First-principles data

Q: What does DFT (r2SCAN) give for BeZn2S2Se (P3m1)?
A: The formation energy is -0.94 eV/atom.